First-principles data

Task: estimate the r²SCAN result for LuRuB₂ [Pnma] (r2SCAN structure, axes b < a < c).
Answer: ballistic conductance per unit area across the (001) plane 0.328 ×10¹⁵ S/m², ballistic conductance per unit area across the (100) plane 0.336 ×10¹⁵ S/m², ballistic conductance per unit area across the (010) plane 0.363 ×10¹⁵ S/m², ballistic conductance per unit area across the (110) plane 0.348 ×10¹⁵ S/m², ballistic conductance per unit area across the (101) plane 0.331 ×10¹⁵ S/m² and ballistic conductance per unit area across the (011) plane 0.354 ×10¹⁵ S/m²

Task: estimate the LAK result for Ni5Al3 [Cmmm] (with the a axis shorter than b) (remark: not checked against measurements).
Answer: ballistic conductance per unit area across the (111) plane 0.608 ×10¹⁵ S/m² and orientation-averaged ballistic conductance per unit area 0.588 ×10¹⁵ S/m²